ωB97X-D3(BJ) gives gaseous EtCOMe (name: 2-butanone) a minimum bond length d_min(C–H) of 1.098 Å, a longest C–H bond length of 1.105 Å, a C-C bond length (min.) of 1.516 Å, a max. bond length d(C-C) of 1.523 Å and a bond distance d(C–O) of 1.212 Å.

ωB97X-D3(BJ) predicts that gaseous Hacnac (name: 4-methylamino-3-penten-2-one) has a minimum bond length d_min(C–H) of 1.090 Å, a longest C–H bond length of 1.103 Å, a C-C bond length (min.) of 1.384 Å, a max. bond length d(C-C) of 1.518 Å, a minimum bond length d_min(C–N) of 1.343 Å and a longest C–N bond length of 1.446 Å.

ωB97X-D3(BJ) predicts that gaseous HNEt2 (name: diethylamine) has a minimum bond length d_min(C–H) of 1.101 Å, a longest C–H bond length of 1.112 Å, a C–C bond length of 1.523 Å, a bond distance d(C–N) of 1.457 Å and a bond distance d(N–H) of 1.015 Å.

ωB97X-D3(BJ) gives gaseous tmeda⁺ (doublet, cation of: tetramethylethylenediamine) a minimum bond length d_min(C–H) of 1.098 Å, a longest C–H bond length of 1.107 Å, a minimum bond length d_min(C–N) of 1.386 Å, a longest C–N bond length of 1.452 Å and a C–C bond length of 1.678 Å.

ωB97X-D3(BJ) predicts that gaseous TMCTS⁺ (doublet, cation of: 2,4,6,8-tetramethylcyclotetrasiloxane) has a minimum bond length d_min(C–H) of 1.097 Å, a longest C–H bond length of 1.102 Å, a minimum bond length d_min(Si–C) of 1.833 Å, a longest Si–C bond length of 2.170 Å, a minimum bond length d_min(Si–H) of 1.470 Å and a longest Si–H bond length of 1.480 Å.

ωB97X-D3(BJ) predicts that gaseous HMe-amd⁺ (doublet, cation of: N,N'-dimethylacetamidine) has a minimum bond length d_min(C–H) of 1.097 Å, a longest C–H bond length of 1.110 Å, a minimum bond length d_min(C–N) of 1.308 Å, a longest C–N bond length of 1.465 Å, a C–C bond length of 1.500 Å and a bond distance d(N–H) of 1.012 Å.

ωB97X-D3(BJ) predicts that gaseous AcOMe⁺ (doublet, cation of: methyl acetate) has a minimum bond length d_min(C–H) of 1.085 Å, a longest C–H bond length of 1.094 Å, a minimum bond length d_min(C–O) of 1.264 Å, a longest C–O bond length of 1.485 Å and a C–C bond length of 1.495 Å.

ωB97X-D3(BJ) predicts that gaseous nBuOH (name: 1-butanol) has a minimum bond length d_min(C–H) of 1.101 Å, a longest C–H bond length of 1.108 Å, a C-C bond length (min.) of 1.520 Å, a max. bond length d(C-C) of 1.527 Å, a bond distance d(C–O) of 1.425 Å and a bond distance d(O–H) of 0.963 Å.